Relaxed structures from a DFT study of interstitial H near the interface of amorphous HfO2 on amorphous In2O3

They can include metastable forms and reference structures, such as a clean host or a free molecule. Learned potentials proposed many of the starting structures, and made any amorphous part.

A periodic cell (HHf40In52O158, charge +1), relaxed in HSE06:
251
Lattice="11 0 0 0 11 0 0 0 26.2338" pbc="T T T"
O 10.865 9.51 0.014
Hf 7.713 8.137 0.228
Hf 5.576 5.498 0.306
O 9.511 7.199 0.318
O 5.775 9.489 0.306
O 10.951 4.546 0.383
In 1.78 5.65 0.504
O 3.868 6.438 0.502
O 1.008 0.857 0.591
In 9.8 0.237 0.667
O 7.692 0.891 0.767
O 2.667 3.671 0.993
O 2.721 9.698 1.124
In 4.221 8.297 1.322
In 5.676 0.372 1.408
In 0.703 2.905 1.419
O 3.733 1.298 1.613
O 6.475 7.149 1.58
O 8.631 9.391 1.667
In 10.735 8.318 1.871
O 9.854 1.983 1.951
In 7.885 2.874 2.028
O 1.49 7.17 2.029
O 5.547 4.633 2.096
In 2.066 0.171 2.456
O 6.063 2.046 2.647
In 4.171 3.103 2.673
O 0.902 4.691 2.888
O 0.217 10.113 3.054
O 8.166 4.71 3.155
O 1.276 1.944 3.317
O 4.264 7.538 3.341
In 7.474 9.325 3.329
O 5.598 10.25 3.274
In 6.326 6.07 3.416
In 10.105 5.37 3.584
In 2.355 6.451 3.726
O 10.017 7.45 3.701
In 10.22 1.532 4.003
O 8.192 2.051 4.099
O 3.444 4.56 4.118
O 7.14 7.67 4.41
O 2.647 10.594 4.523
In 6.283 1.017 4.592
O 4.29 2.083 4.646
In 1.56 3.608 4.615
In 4.212 9.102 4.801
O 10.377 3.496 4.908
In 0.761 9.6 5.019
O 7.863 10.512 4.965
O 2.23 8.058 5.196
In 8.071 3.794 5.268
O 6.278 5.141 5.363
O 1.256 5.612 5.497
In 8.892 7.578 5.556
O 10.669 0.482 5.71
O 9.161 5.563 5.686
In 4.714 3.786 5.811
In 3.175 0.922 6.13
O 5.068 10.781 6.148
O 6.628 2.526 6.197
O 1.788 2.568 6.401
O 10.313 8.898 6.432
O 4.596 8.013 6.614
In 8.96 10.564 6.683
In 10.752 4.833 6.822
In 2.574 6.748 6.879
In 5.949 6.421 7.15
O 7.568 7.923 7.14
O 4.107 5.292 7.176
O 4.169 2.412 7.466
In 0.313 1.608 7.557
O 1.857 10.936 7.619
O 9.826 3.151 7.7
In 5.672 9.445 7.841
In 6.005 1.485 7.877
O 1.491 5.012 8.075
O 7.379 10.841 8.085
O 10.096 0.108 8.416
O 1.498 7.7 8.355
O 9.798 5.992 8.506
In 2.913 3.645 8.569
O 7.171 5.257 8.575
In 0.405 9.411 8.551
O 4.676 0.007 8.98
In 8.164 7.267 9.055
O 5.948 7.809 9.112
O 1.496 2.158 9.376
In 9.054 4.035 9.419
In 0.622 6.178 9.526
In 2.678 0.372 9.612
O 6.451 2.378 9.673
O 9.596 8.832 9.661
In 8.621 10.86 10.033
O 4.058 4.386 10.067
In 6.077 4.425 10.132
O 1.438 9.918 10.376
O 10.789 4.486 10.518
O 9.359 1.845 10.637
In 5.495 0.886 10.845
O 6.656 10.135 10.889
In 0.364 2.58 11.174
O 7.939 4.305 11.234
O 7.906 7.341 11.172
O 3.62 7.453 11.242
In 5.712 8.021 11.179
O 3.54 1.199 11.354
O 0.606 7.048 11.369
O 5.779 5.845 11.715
In 9.74 8.231 11.73
In 3.717 5.465 11.89
In 2.019 8.592 11.867
O 2.068 4.215 11.975
O 8.967 10.228 12.124
In 8.354 2.601 12.407
O 6.61 1.394 12.513
In 0.289 5.301 12.665
In 7.685 5.864 12.728
O 0.927 1.412 12.845
H 5.461 2.667 12.963
O 10.284 3.539 12.964
In 2.899 2.355 13.07
In 7.061 10.397 13.135
O 4.779 3.361 13.153
O 5.843 8.708 13.186
O 0.211 8.942 13.167
O 9.577 6.685 13.257
O 3.108 9.021 13.567
In 10.267 10.737 13.673
O 9.206 1.498 14.021
O 4.076 5.907 14.113
O 7.28 3.573 14.15
O 1.673 3.692 14.437
O 0.915 6.279 14.443
O 3.638 1.008 14.58
O 6.794 6.083 14.583
Hf 0.121 2.518 14.678
Hf 4.55 8.069 14.735
In 2.244 10.422 14.8
Hf 5.496 4.397 14.878
Hf 10.537 7.73 14.925
O 9.024 9.246 14.867
O 6.94 0.3 15.109
O 0.492 0.448 15.228
Hf 2.458 5.401 15.474
Hf 7.952 2.23 15.599
O 9.687 3.589 15.668
O 1.096 8.739 15.684
O 6.155 8.374 15.885
O 3.707 3.871 15.96
O 3.86 9.72 16.032
Hf 4.936 0.628 16.157
O 5.947 2.596 16.228
O 9.334 6.479 16.206
O 3.316 7.157 16.216
Hf 7.245 6.872 16.468
O 9.148 0.925 16.598
Hf 8.204 10.132 16.578
O 0.89 2.383 16.675
O 5.795 5.38 16.718
Hf 9.425 4.694 17.292
O 1.742 5.032 17.321
Hf 2.283 8.518 17.321
O 10.186 9.761 17.278
O 6.256 10.682 17.431
Hf 0.088 0.671 17.501
O 8.04 3.234 17.493
O 3.704 1.178 17.608
Hf 2.58 3.074 17.634
O 8.012 8.382 17.722
O 1.682 10.416 17.812
Hf 6.272 3.996 18.035
O 0.692 7.47 18.114
O 7.712 5.63 18.251
O 4.428 3.436 18.558
O 10.631 4.435 18.792
Hf 10.032 8.6 18.908
O 8.368 10.455 18.892
O 1.517 1.612 19.006
O 10.084 1.543 19.098
O 3.224 8.997 19.145
Hf 6.537 9.696 19.126
Hf 1.225 5.802 19.338
O 5.88 7.822 19.348
Hf 2.953 0.124 19.362
O 2.137 3.862 19.6
O 3.159 6.231 19.572
O 4.972 10.739 19.911
O 9.033 7.213 19.963
Hf 0.251 2.905 20.142
O 6.158 4.467 20.089
Hf 7.163 6.404 20.235
O 10.513 9.93 20.302
Hf 8.917 0.608 20.471
Hf 4.098 3.656 20.517
Hf 4.028 7.651 20.486
O 7.2 1.809 20.65
O 0.47 7.453 20.586
O 3.688 1.695 20.801
O 7.134 10.231 21.112
O 0.311 4.91 21.163
O 1.972 10.709 21.214
O 8.442 5.129 21.321
O 9.593 2.478 21.384
O 5.481 6.662 21.497
Hf 5.623 0.777 21.559
Hf 9.911 6.527 21.845
Hf 0.865 9.083 21.751
Hf 7.45 3.499 21.872
O 1.106 2.454 21.99
O 3.2 4.701 21.974
O 7.795 7.577 22.05
O 2.787 8.052 22.023
O 5.373 2.864 22.167
O 9.297 0.113 22.417
O 10.014 8.509 22.654
Hf 2.482 1.059 22.809
O 4.263 10.931 22.756
Hf 8.031 9.546 22.903
Hf 1.329 4.437 22.992
O 0.706 6.473 23.138
O 6.45 4.798 23.211
Hf 10.233 1.761 23.308
Hf 6.429 6.823 23.381
O 6.777 0.328 23.568
O 8.219 2.8 23.566
Hf 4.433 4.382 23.613
O 6.141 8.846 23.671
O 0.824 0.574 23.816
O 2.998 2.811 23.815
O 1.155 9.024 23.833
O 9.302 6.248 23.934
O 10.781 3.629 23.988
O 4.526 6.428 23.96
Hf 2.599 7.303 24.001
O 2.482 5.213 24.499
Hf 5.01 10.312 24.565
Hf 10.457 7.868 24.698
O 8.571 8.996 24.811
O 3.13 0.444 24.883
O 3.494 8.916 24.944
O 9.359 1.126 25.06
Hf 7.422 1.747 25.118
In 9.396 4.658 25.272
O 6.893 6.567 25.392
O 4.963 3.882 25.512
Hf 1.751 10.123 25.545
O 5.463 1.136 25.613
O 1.242 7.326 25.59
In 3.527 2.256 25.879
O 7.824 3.603 26.212

A periodic cell (HHf40In52O158, charge -1), relaxed in HSE06:
251
Lattice="11 0 0 0 11 0 0 0 26.2338" pbc="T T T"
O 10.883 9.496 0.034
Hf 7.714 8.133 0.22
Hf 5.536 5.537 0.342
O 9.512 7.152 0.272
O 5.816 9.479 0.263
O 10.995 4.557 0.436
O 3.852 6.498 0.548
In 9.844 0.239 0.618
O 1.068 0.838 0.58
In 1.785 5.705 0.614
O 7.748 0.86 0.739
O 2.72 3.687 0.981
O 2.78 9.7 1.123
In 5.742 0.368 1.393
In 0.787 2.897 1.42
In 4.304 8.331 1.436
O 3.792 1.298 1.609
O 6.473 7.178 1.634
O 8.651 9.321 1.675
O 9.925 1.961 1.89
In 10.708 8.34 1.921
In 7.961 2.845 2.035
O 5.57 4.628 2.104
O 1.472 7.245 2.099
In 2.133 0.151 2.475
O 6.132 2.031 2.64
In 4.222 3.069 2.713
O 8.308 4.732 2.918
O 1.059 4.761 2.905
O 0.203 10.182 3.094
O 5.635 10.189 3.178
O 1.384 1.953 3.282
In 7.45 9.185 3.318
In 6.589 5.877 3.435
O 4.178 7.567 3.397
In 10.18 5.304 3.575
O 10.012 7.407 3.709
In 2.348 6.445 3.798
In 10.301 1.414 3.91
O 8.273 2.02 4.088
O 3.519 4.473 4.175
O 7.152 7.556 4.444
O 2.651 10.578 4.525
In 6.367 0.927 4.587
O 4.41 1.977 4.668
O 10.473 3.405 4.705
In 1.609 3.585 4.669
In 4.169 9.026 4.89
O 7.938 10.44 4.875
In 0.789 9.614 5.073
O 2.196 8.043 5.306
O 6.463 4.951 5.402
In 8.361 3.535 5.55
O 9.272 5.468 5.625
O 1.319 5.57 5.568
In 8.931 7.49 5.588
O 10.709 0.478 5.701
In 4.858 3.672 5.82
O 5.058 10.583 6.081
In 3.293 0.848 6.181
O 6.775 2.308 6.262
O 10.315 8.87 6.439
O 1.918 2.535 6.454
In 8.988 10.543 6.647
O 4.569 7.868 6.686
In 10.802 4.991 6.98
In 2.611 6.73 7.02
O 7.576 7.697 7.138
O 4.147 5.164 7.161
In 5.979 6.273 7.188
O 9.749 3.154 7.355
In 0.373 1.579 7.533
O 4.36 2.334 7.51
O 1.896 10.887 7.595
In 5.666 9.305 7.895
O 7.351 10.579 7.921
In 6.193 1.394 8.032
O 1.557 5.015 8.153
O 10.126 0.117 8.383
O 9.958 6.264 8.429
In 3 3.605 8.487
O 1.557 7.654 8.541
O 7.119 4.967 8.608
In 0.342 9.299 8.619
O 4.7 10.959 8.934
In 8.226 7.228 9.076
O 5.952 7.588 9.099
In 8.723 3.651 9.198
O 7.722 1.803 9.41
O 1.597 2.153 9.366
In 2.683 0.316 9.58
O 9.522 8.883 9.684
In 0.662 5.992 9.759
O 10.475 4.209 10.009
In 8.6 10.873 10.014
H 5.511 2.45 10.116
O 3.936 4.461 10.089
In 5.946 4.389 10.282
O 1.354 9.975 10.423
O 6.614 9.913 10.668
In 5.562 0.673 10.903
O 9.846 1.372 11.23
In 0.446 2.853 11.155
O 7.931 7.192 11.157
In 5.701 7.97 11.177
O 7.807 4.131 11.251
O 3.576 7.486 11.305
O 3.585 0.855 11.416
O 0.442 7.173 11.443
O 1.625 4.781 11.563
O 5.733 5.86 11.776
In 9.65 8.23 11.803
In 1.96 8.624 11.88
In 3.605 5.476 11.962
O 8.863 10.116 12.124
In 8.333 2.504 12.4
O 6.787 1.087 12.477
In 7.7 5.758 12.725
O 1.141 1.714 12.839
O 10.209 3.693 12.894
In 10.486 0.167 12.968
In 3.198 2.123 12.996
In 0.211 5.512 13.012
O 4.389 3.735 13.088
O 5.771 8.714 13.192
O 0.144 9.188 13.265
O 9.489 6.782 13.397
In 7.187 10.209 13.371
O 3.04 9.13 13.573
O 9.261 1.569 14.055
O 7.161 3.501 14.105
O 3.969 6.115 14.174
O 1.453 4.108 14.334
O 3.676 1.012 14.635
Hf 0.113 2.672 14.624
O 6.771 6.024 14.556
O 0.813 6.606 14.693
Hf 4.443 8.139 14.72
Hf 5.379 4.381 14.782
O 8.613 9.177 14.835
In 2.167 10.497 14.82
O 0.438 0.577 15.087
Hf 10.435 8.112 15.099
O 6.884 0.393 15.194
Hf 2.389 5.561 15.531
Hf 7.928 2.279 15.592
O 9.653 3.677 15.664
O 1.151 8.915 15.762
O 3.572 3.917 15.925
O 6.046 8.408 15.88
O 3.792 9.814 16.101
Hf 4.912 0.648 16.226
O 5.883 2.667 16.239
O 9.28 6.594 16.291
O 3.291 7.248 16.328
Hf 7.166 6.907 16.391
O 9.101 0.932 16.631
O 0.89 2.456 16.608
Hf 8.092 10.164 16.554
O 5.703 5.424 16.657
O 10.078 9.565 16.987
Hf 9.384 4.793 17.289
Hf 0.057 0.759 17.378
O 1.708 5.1 17.379
Hf 2.264 8.599 17.391
O 8.004 3.305 17.463
O 6.226 10.733 17.505
Hf 2.552 3.165 17.641
O 3.667 1.225 17.655
O 7.847 8.425 17.754
O 1.534 10.474 17.912
Hf 6.212 4.059 17.965
O 7.623 5.684 18.22
O 0.65 7.547 18.159
O 4.382 3.508 18.552
O 10.591 4.481 18.797
Hf 9.914 8.654 18.822
O 8.445 10.421 18.858
O 1.506 1.721 18.966
O 10.099 1.553 19.058
Hf 6.554 9.699 19.148
O 3.179 9.082 19.214
Hf 2.915 0.199 19.387
Hf 1.193 5.862 19.368
O 5.834 7.865 19.398
O 2.122 3.936 19.637
O 3.126 6.315 19.584
O 9.045 7.214 19.912
O 4.964 10.755 19.935
Hf 0.242 2.951 20.126
O 6.138 4.488 20.07
Hf 7.143 6.417 20.21
O 10.487 9.906 20.271
Hf 8.948 0.616 20.449
Hf 4.09 3.691 20.521
Hf 4.015 7.703 20.52
O 7.213 1.808 20.629
O 0.494 7.436 20.671
O 3.665 1.73 20.803
O 7.175 10.25 21.088
O 0.28 4.928 21.19
O 1.925 10.765 21.229
O 9.6 2.489 21.349
O 8.422 5.151 21.295
O 5.474 6.67 21.513
Hf 5.632 0.791 21.555
Hf 7.44 3.508 21.841
Hf 9.897 6.545 21.846
Hf 0.844 9.109 21.751
O 1.096 2.488 22.002
O 3.199 4.726 21.984
O 7.802 7.597 22.018
O 5.377 2.874 22.146
O 2.777 8.084 22.061
O 9.332 0.124 22.392
O 10.012 8.525 22.66
Hf 2.484 1.085 22.824
O 4.264 10.951 22.75
Hf 8.046 9.563 22.898
Hf 1.319 4.461 23.013
O 6.455 4.798 23.201
O 0.665 6.473 23.203
Hf 10.244 1.794 23.284
Hf 6.464 6.817 23.379
O 6.788 0.32 23.538
O 8.214 2.763 23.504
Hf 4.433 4.411 23.625
O 6.157 8.845 23.647
O 0.832 0.607 23.826
O 3.018 2.827 23.826
O 1.144 9.037 23.848
O 9.248 6.264 23.918
O 10.766 3.657 24.013
O 4.552 6.45 23.985
Hf 2.609 7.316 24.026
O 2.505 5.231 24.492
Hf 5.03 10.312 24.555
Hf 10.472 7.866 24.701
O 8.579 9.006 24.812
O 3.154 0.455 24.888
O 3.507 8.938 24.918
O 9.382 1.117 25.019
Hf 7.46 1.763 25.105
In 9.43 4.737 25.343
O 6.876 6.56 25.417
O 4.989 3.915 25.519
O 5.503 1.143 25.598
O 1.262 7.335 25.615
Hf 1.784 10.123 25.565
In 3.575 2.263 25.887
O 7.898 3.561 26.178

A periodic cell (HHf40In52O158, charge -1), relaxed in HSE06:
251
Lattice="11 0 0 0 11 0 0 0 26.2338" pbc="T T T"
O 10.9 9.517 0.064
Hf 5.477 5.601 0.325
O 9.518 7.192 0.305
Hf 7.729 8.166 0.251
O 5.821 9.519 0.267
O 0.008 4.571 0.412
In 9.856 0.269 0.618
O 1.077 0.874 0.584
O 3.807 6.567 0.599
O 7.759 0.866 0.732
In 1.747 5.756 0.743
O 2.727 3.725 1.004
O 2.794 9.735 1.129
In 5.751 0.413 1.39
In 0.785 2.931 1.434
In 4.331 8.389 1.507
O 3.801 1.337 1.603
O 6.45 7.256 1.661
O 8.668 9.355 1.714
O 9.925 1.988 1.892
In 7.973 2.904 2.041
In 10.711 8.409 1.992
O 5.565 4.706 2.092
O 1.476 7.323 2.192
In 2.144 0.195 2.475
O 6.133 2.099 2.61
In 4.203 3.16 2.682
O 1.03 4.808 2.882
O 8.314 4.79 2.938
O 0.244 10.217 3.157
O 5.666 10.248 3.188
O 1.385 2 3.304
In 6.603 5.955 3.426
In 7.475 9.236 3.367
O 4.216 7.678 3.48
In 10.18 5.351 3.638
O 9.983 7.436 3.749
In 10.301 1.459 3.915
In 2.385 6.552 3.883
O 8.273 2.07 4.087
O 3.485 4.619 4.166
O 7.177 7.608 4.505
O 2.725 10.626 4.499
In 6.351 1.033 4.558
O 4.354 2.152 4.6
O 10.452 3.454 4.712
In 1.59 3.676 4.676
O 7.931 10.503 4.914
In 4.285 9.156 4.985
In 0.891 9.715 5.168
O 6.48 5.062 5.389
O 2.289 8.118 5.413
In 8.367 3.58 5.581
O 1.274 5.638 5.606
In 8.966 7.514 5.645
O 10.69 0.507 5.693
In 4.84 3.82 5.785
O 9.287 5.491 5.754
In 3.26 0.988 6.091
O 5.135 10.887 6.058
O 6.72 2.438 6.213
O 1.821 2.607 6.458
O 10.371 8.897 6.453
In 8.984 10.558 6.648
O 4.745 8.108 6.773
In 10.803 4.982 7.131
O 4.232 5.325 7.142
In 6.062 6.404 7.125
In 2.669 6.762 7.056
O 7.671 7.856 7.246
O 4.264 2.455 7.41
O 9.714 3.091 7.398
O 1.913 10.926 7.431
In 0.351 1.527 7.522
In 5.997 1.38 7.85
O 7.407 10.789 8.039
O 1.644 5.03 8.175
In 5.849 9.285 8.209
O 10.123 0.028 8.374
O 10.233 6.593 8.401
In 2.949 3.531 8.551
O 7.395 5.096 8.575
O 1.785 7.705 8.642
In 0.145 8.964 8.563
O 4.615 10.994 8.894
In 8.284 7.031 9.137
O 5.979 7.384 9.142
In 8.719 3.381 9.305
O 1.583 2.054 9.41
In 2.51 0.095 9.485
O 6.771 2.41 9.481
O 9.408 8.806 9.728
O 10.503 4.291 9.827
In 0.837 6.029 9.818
In 8.589 10.764 9.978
O 4.075 4.272 10.082
In 6.088 4.418 10.117
O 1.077 9.846 10.314
O 6.55 9.75 10.401
O 9.362 1.704 10.662
In 5.335 0.374 10.895
H 4.349 2.047 11.127
In 0.354 2.912 11.092
O 7.952 7.178 11.246
In 5.733 7.798 11.208
O 7.874 4.152 11.287
O 3.625 7.346 11.294
O 1.654 4.753 11.497
O 0.54 7.204 11.495
O 3.343 10.835 11.471
In 2.169 8.738 11.724
O 5.768 5.715 11.795
In 9.72 8.226 11.83
In 3.668 5.308 11.951
O 8.947 10.204 12.071
O 6.704 0.878 12.335
In 8.142 2.411 12.345
O 1.081 1.627 12.673
In 3.296 1.794 12.693
O 10.264 3.692 12.825
In 7.761 5.696 12.762
In 0.277 5.54 13.01
O 5.781 8.69 13.148
In 10.524 0.063 13.17
O 4.241 3.606 13.183
O 9.537 6.758 13.419
O 0.117 9.116 13.352
In 7.232 10.14 13.395
O 2.999 8.926 13.624
O 9.256 1.557 13.932
O 7.101 3.353 14.05
O 4.019 6.04 14.211
O 1.435 4.131 14.33
O 3.719 0.908 14.505
Hf 0.132 2.691 14.553
O 6.819 5.896 14.587
Hf 4.463 8.056 14.717
Hf 5.325 4.279 14.769
O 0.819 6.576 14.772
O 8.644 9.201 14.787
In 2.219 10.414 14.795
O 0.517 0.588 15.049
Hf 10.46 8.079 15.133
O 6.897 0.366 15.164
Hf 7.93 2.236 15.573
O 9.641 3.631 15.608
Hf 2.406 5.537 15.555
O 6.107 8.364 15.826
O 1.166 8.92 15.8
O 3.557 3.868 15.956
O 3.822 9.774 16.104
Hf 4.902 0.609 16.189
O 5.884 2.619 16.232
O 9.26 6.541 16.298
O 3.309 7.227 16.341
Hf 7.16 6.832 16.407
Hf 8.088 10.114 16.543
O 9.137 0.877 16.564
O 0.874 2.457 16.594
O 5.682 5.372 16.675
O 10.054 9.473 16.962
Hf 9.392 4.74 17.267
Hf 0.078 0.769 17.378
O 8.008 3.26 17.432
O 1.719 5.084 17.396
Hf 2.277 8.576 17.414
O 6.223 10.707 17.473
O 3.64 1.186 17.604
Hf 2.552 3.142 17.645
O 7.824 8.389 17.76
O 1.514 10.446 17.942
Hf 6.214 4.014 17.97
O 7.635 5.628 18.23
O 0.657 7.529 18.169
O 4.39 3.443 18.563
O 10.592 4.46 18.788
Hf 9.916 8.632 18.83
O 8.447 10.407 18.831
O 10.098 1.542 19.035
O 1.507 1.707 18.958
Hf 6.552 9.686 19.137
O 3.197 9.074 19.232
Hf 2.919 0.182 19.393
Hf 1.192 5.848 19.379
O 5.832 7.856 19.424
O 2.127 3.922 19.644
O 3.123 6.316 19.59
O 9.045 7.197 19.916
O 4.977 10.77 19.914
Hf 0.245 2.94 20.126
O 6.128 4.48 20.073
Hf 7.142 6.403 20.22
O 10.475 9.895 20.279
Hf 8.953 0.597 20.438
Hf 4.095 3.67 20.528
O 7.22 1.8 20.623
Hf 4.016 7.684 20.553
O 0.491 7.434 20.685
O 3.656 1.712 20.815
O 7.185 10.238 21.074
O 0.282 4.923 21.185
O 1.927 10.748 21.229
O 9.61 2.468 21.334
O 8.42 5.142 21.309
O 5.479 6.659 21.545
Hf 5.643 0.778 21.556
Hf 7.438 3.498 21.845
Hf 0.844 9.1 21.774
Hf 9.894 6.545 21.863
O 1.104 2.481 21.998
O 3.212 4.725 21.978
O 7.81 7.591 22.023
O 5.383 2.858 22.145
O 2.773 8.062 22.09
O 9.332 0.118 22.385
O 10.013 8.523 22.678
O 4.27 10.937 22.745
Hf 2.499 1.081 22.822
Hf 8.048 9.56 22.903
Hf 1.327 4.462 23.012
O 6.461 4.787 23.216
O 0.643 6.459 23.225
Hf 10.255 1.782 23.274
Hf 6.5 6.806 23.41
O 6.793 0.313 23.526
O 8.227 2.756 23.496
Hf 4.433 4.419 23.633
O 6.165 8.838 23.652
O 0.842 0.591 23.815
O 3.021 2.829 23.827
O 9.217 6.273 23.936
O 1.142 9.02 23.878
O 10.77 3.649 23.998
O 4.588 6.448 24.059
Hf 2.612 7.31 24.069
O 2.527 5.234 24.462
Hf 5.038 10.313 24.564
Hf 10.47 7.867 24.734
O 8.584 9.02 24.825
O 3.163 0.466 24.886
O 3.509 8.949 24.923
O 9.396 1.112 25.007
Hf 7.471 1.765 25.107
In 9.442 4.722 25.326
O 4.975 3.942 25.539
O 6.887 6.586 25.457
O 5.511 1.166 25.581
O 1.256 7.314 25.647
Hf 1.797 10.137 25.575
In 3.571 2.281 25.892
O 7.926 3.549 26.172

A periodic cell (HHf40In52O158, net moment 1 μB), relaxed in HSE06:
251
Lattice="11 0 0 0 11 0 0 0 26.2338" pbc="T T T"
O 10.874 9.529 0.04
Hf 7.71 8.188 0.241
Hf 5.485 5.588 0.295
O 9.506 7.201 0.294
O 5.808 9.521 0.264
O 10.987 4.578 0.415
In 9.833 0.268 0.644
O 1.052 0.87 0.582
O 3.818 6.551 0.595
O 7.74 0.885 0.748
In 1.76 5.736 0.66
O 2.713 3.715 0.983
O 2.781 9.726 1.12
In 5.734 0.4 1.394
In 0.768 2.917 1.405
In 4.319 8.381 1.486
O 3.789 1.332 1.612
O 6.444 7.26 1.658
O 8.637 9.349 1.712
O 9.908 1.991 1.928
In 10.7 8.369 1.933
In 7.958 2.899 2.025
O 5.596 4.658 2.039
O 1.465 7.272 2.143
In 2.125 0.174 2.467
O 6.14 2.068 2.643
In 4.236 3.136 2.673
O 8.332 4.804 2.839
O 1.033 4.76 2.87
O 0.227 10.168 3.089
O 5.625 10.227 3.19
O 1.348 1.961 3.284
In 6.611 5.917 3.366
In 7.423 9.195 3.351
O 4.215 7.651 3.462
In 10.176 5.33 3.565
O 10.011 7.431 3.736
In 2.41 6.512 3.811
In 10.29 1.509 3.964
O 8.275 2.135 4.132
O 3.543 4.572 4.132
In 6.342 0.992 4.542
O 7.129 7.559 4.513
O 2.657 10.581 4.511
O 4.327 2.072 4.619
In 1.679 3.611 4.591
O 10.529 3.497 4.822
O 7.921 10.503 4.864
In 4.226 9.105 4.981
In 0.797 9.602 5.056
O 6.433 4.932 5.287
O 2.269 8.087 5.384
O 1.397 5.611 5.541
In 8.272 3.587 5.627
O 9.232 5.489 5.647
In 8.95 7.512 5.6
O 10.691 0.468 5.696
In 4.822 3.677 5.842
In 3.185 0.908 6.091
O 5.064 10.803 6.072
O 6.687 2.331 6.281
O 1.838 2.547 6.4
O 10.337 8.862 6.474
In 8.976 10.524 6.625
In 10.898 4.857 6.795
O 4.669 7.964 6.807
In 6.054 6.306 6.916
In 2.651 6.722 7.026
O 4.205 5.201 7.176
O 7.574 7.78 7.207
O 9.732 3.108 7.406
In 0.341 1.557 7.522
O 4.245 2.282 7.533
O 1.824 10.864 7.59
In 5.949 1.065 7.76
O 7.382 10.485 7.97
O 1.583 4.937 8.13
O 7.198 4.961 8.233
In 5.793 9.066 8.274
O 10.066 0.107 8.403
O 9.93 6.01 8.382
O 1.536 7.596 8.539
In 3.027 3.581 8.589
In 0.386 9.307 8.569
In 8.314 7.184 9.047
O 4.623 10.756 8.97
In 8.916 4.091 9.069
O 5.991 7.135 9.289
O 1.552 2.124 9.36
In 2.652 0.288 9.556
O 6.947 1.418 9.646
In 0.712 5.957 9.708
O 9.574 8.786 9.676
H 7.12 2.328 10.034
In 6.059 4.974 9.975
In 8.591 10.748 9.983
O 4.199 4.216 10.146
O 10.515 4.301 10.242
O 6.54 9.534 10.424
O 1.391 9.9 10.425
O 7.598 3.631 10.685
In 5.545 0.321 10.918
In 0.417 2.745 11.124
O 8.223 6.712 11.095
O 9.741 1.285 11.162
O 3.654 0.97 11.302
In 5.659 7.825 11.346
O 0.5 7.057 11.445
O 3.594 7.314 11.351
O 1.756 4.614 11.544
In 9.678 8.102 11.768
O 5.873 5.775 11.92
In 1.976 8.528 11.884
In 3.694 5.286 11.979
O 8.78 9.967 12.085
In 8.255 2.446 12.313
O 6.761 0.906 12.444
O 1.097 1.657 12.79
O 10.111 3.682 12.868
In 0.285 5.401 12.92
In 7.814 5.6 12.921
In 10.423 0.094 12.951
In 3.172 2.086 12.974
O 4.389 3.668 13.191
O 5.779 8.742 13.233
O 0.121 9.125 13.193
O 9.534 6.75 13.446
In 7.256 10.163 13.539
O 3.031 9.101 13.563
O 7.244 3.618 13.912
O 9.206 1.538 13.989
O 4.016 6.094 14.222
O 1.437 4.052 14.313
O 3.638 0.964 14.608
Hf 0.085 2.625 14.61
O 0.882 6.578 14.563
O 6.827 6.034 14.676
Hf 5.358 4.433 14.82
Hf 4.417 8.139 14.783
In 2.113 10.456 14.817
O 8.689 9.22 14.945
O 0.391 0.542 15.017
Hf 10.434 7.984 15.002
O 6.902 0.437 15.232
Hf 7.934 2.332 15.536
Hf 2.374 5.543 15.523
O 9.649 3.695 15.626
O 1.047 8.883 15.773
O 3.563 3.932 15.94
O 6.024 8.417 15.909
O 5.897 2.744 16.113
O 3.762 9.808 16.089
Hf 4.885 0.653 16.206
O 9.308 6.611 16.294
O 3.23 7.261 16.316
Hf 7.168 6.956 16.479
O 9.106 1.066 16.609
O 0.901 2.435 16.562
O 5.658 5.487 16.723
Hf 8.145 10.272 16.658
O 10.122 9.831 17.223
Hf 9.385 4.8 17.276
Hf 0.046 0.775 17.444
O 7.97 3.353 17.411
O 1.66 5.108 17.356
Hf 2.224 8.617 17.402
O 6.186 10.732 17.492
O 3.68 1.26 17.635
Hf 2.534 3.169 17.638
O 7.917 8.482 17.776
O 1.608 10.52 17.86
Hf 6.203 4.111 17.988
O 7.643 5.711 18.243
O 0.623 7.567 18.167
O 4.377 3.518 18.544
O 10.571 4.491 18.795
Hf 9.949 8.675 18.894
O 8.337 10.545 18.887
O 1.486 1.732 18.961
O 10.079 1.586 19.083
O 3.168 9.094 19.21
Hf 6.509 9.736 19.169
Hf 2.914 0.214 19.393
Hf 1.17 5.878 19.372
O 5.827 7.876 19.387
O 2.107 3.953 19.621
O 3.099 6.338 19.574
O 4.941 10.791 19.943
O 9.01 7.257 19.953
Hf 0.226 2.976 20.142
O 6.112 4.535 20.074
Hf 7.125 6.454 20.249
O 10.458 9.965 20.309
Hf 8.91 0.666 20.477
Hf 4.074 3.712 20.517
Hf 3.993 7.715 20.526
O 7.185 1.852 20.646
O 0.453 7.495 20.651
O 3.646 1.758 20.806
O 7.133 10.274 21.116
O 0.275 4.968 21.176
O 1.92 10.781 21.219
O 8.412 5.177 21.311
O 9.582 2.528 21.364
O 5.452 6.72 21.541
Hf 5.617 0.822 21.58
Hf 0.834 9.14 21.78
Hf 7.427 3.542 21.865
Hf 9.876 6.581 21.866
O 1.086 2.518 21.997
O 3.189 4.762 21.971
O 7.785 7.622 22.046
O 2.755 8.096 22.064
O 5.355 2.91 22.154
O 9.293 0.164 22.416
O 9.995 8.561 22.676
Hf 2.472 1.114 22.823
O 4.242 10.974 22.754
Hf 8.025 9.596 22.915
Hf 1.308 4.493 23.011
O 6.443 4.834 23.208
O 0.65 6.504 23.196
Hf 10.23 1.819 23.299
Hf 6.457 6.851 23.414
O 6.761 0.355 23.542
O 8.199 2.79 23.517
Hf 4.416 4.435 23.616
O 6.143 8.875 23.668
O 0.816 0.619 23.806
O 3 2.855 23.82
O 9.231 6.301 23.935
O 1.134 9.054 23.864
O 10.751 3.691 24
Hf 2.594 7.338 24.045
O 4.556 6.468 24.051
O 2.497 5.257 24.477
Hf 5.012 10.341 24.568
Hf 10.456 7.9 24.722
O 8.566 9.048 24.829
O 3.134 0.487 24.889
O 3.493 8.967 24.914
O 9.381 1.152 25.037
Hf 7.45 1.787 25.117
In 9.416 4.759 25.339
O 6.882 6.6 25.445
O 4.967 3.942 25.509
O 5.489 1.177 25.603
O 1.245 7.346 25.628
Hf 1.777 10.148 25.575
In 3.562 2.29 25.887
O 7.893 3.577 26.169
